| crystal | symmetry | case | functional | result |
|---|---|---|---|---|
| divanadium carbide (V2C) | P-3m1, no. 164 | XPS C 1s signal, reference: graphite, in space group 194 | r²SCAN | binding energy from the Fermi level 282.22 eV; binding energy shift -2.18 eV; initial state part of the shift -1.05 eV; screening part of the shift -1.13 eV |
| Ba2NBr | R-3m, no. 166 | - | r²SCAN and r²SCAN+rVV10 | electronic permittivity 4.98; ionic permittivity 27.1; refractive index 2.23; birefringence 0.107; reflectance below the gap 0.145; electronic polarisability 15.7 Å³ per formula unit |